DFT results

Crystal & Case & Method & Remark & E$_{seg}$^FS, solute from a bulk substitutional site in Cu to the TiN fracture surface (negative = binding) [eV] \\
\hline
interfacial W in the Cu(111)/N-TiN(111) coincidence interface (N-terminated TiN) & solute coverage 1 atom per 0.66 nm², 4:3 coincidence cell, 30° rotation, TiN strained -2.4% and -2.4% & DFT (r2SCAN) & not checked against measurements; an idealized interface, with no sites tried inside the TiN; the two sides sheared, so it depends on the coverage & -2.72 \\